Computed values

Task: estimate the r²SCAN+rVV10 result for a free-standing (110) film of 10 cation layers cut from rock salt (Fm-3m) ZnO (2×2 cell, with 5 H2O taken up on each face per 51 Å² cell) (remark: not checked against measurements).
Answer: surface stress along the 6.02 Å cell edge (tensile positive) -2.48 N/m, surface stress σs perpendicular to the 6.02 Å cell vector (negative if compressive) -1.57 N/m and absolute value of the shear surface stress τxy with x parallel to the 6.02 Å lattice vector 0.41 N/m